Simulation summary

formula  symmetry  case  functional  V/N [Å³/atom]
Ru4GeSi3  R3  +0.5% biaxial strain in the (0001) plane  GGA-PBEsol  13.3